orthorhombic Cu₂Ni₃Ge (Cmmm)
functional: MACE-MPA-0 (machine-learned potential)
cell volume per atom: 11.6 Å³ per atom

orthorhombic GeSi₅ (Imm2)
functional: r2SCAN
cell volume per atom: 20.5 Å³ per atom

Nb2PtCu (C2/m)
functional: r2SCAN+rVV10
cell volume per atom: 15.4 Å³ per atom

trigonal RhRbS₂ (P-3m1)
functional: r2SCAN+D3(BJ)-ATM
cell volume per atom: 21.1 Å³ per atom